At the r²SCAN level, Sr2Rh9B6 (space group P6/mmm) shows a computed energy gap of 0.00 eV.
At the r²SCAN+rVV10 level, Th2OsCl2 (space group P-3m1) shows a computed energy gap of 0.00 eV.
According to HSE06, Ge2RuI6 (space group P2/m) has a computed energy gap of 1.07 eV.
According to r²SCAN+U, CoMnO(AsO4) (space group C2/c) has a computed energy gap of 1.10 eV.
According to DD-r²SCANH with spin-orbit coupling, Cs2Sn2O3 (space group R-3m) has a computed energy gap of 2.19 eV.
According to r²SCAN, YAgO2 (space group R-3m) has a computed energy gap of 2.87 eV.
At the HSE06 level, BiB2O3F3 (space group P1) shows a computed energy gap of 6.14 eV.
According to DD-r²SCANH with spin-orbit coupling, PbAl2Te4 (space group I422) has a computed energy gap of 0.76 eV.
At the HSE06 level, ordered K0.5Na0.5ScTe2 (space group R-3m) shows a computed energy gap of 1.49 eV.
According to r²SCAN+rVV10, RaCa2Bi2 (space group Pnma) has a computed energy gap of 0.23 eV.
According to DD-RSH-CAM with spin-orbit coupling, Mg2HgF6 (space group C2/m) has a computed energy gap of 8.42 eV.
Experiment gives La5Ge3 (P63/mcm) a band gap of 0 eV (metallic, no gap). At the r²SCAN+rVV10 level, La5Ge3 (space group C2/m) (spin-unpolarized) shows a computed energy gap of 0.00 eV.
In experiments on LiZnAs (F-43m), the band gap is 1.51 eV. According to HSE06, half-Heusler lithium zinc arsenide has a computed energy gap of 1.64 eV.
At the HSE06 level, CaVHO2 (space group I4/mcm) shows a computed energy gap of 2.36 eV.
According to HSE06, KAgZnTe2 (space group Cmme) has a computed energy gap of 2.12 eV.
According to HSE06, SeIBr (space group R3) has a computed energy gap of 1.92 eV.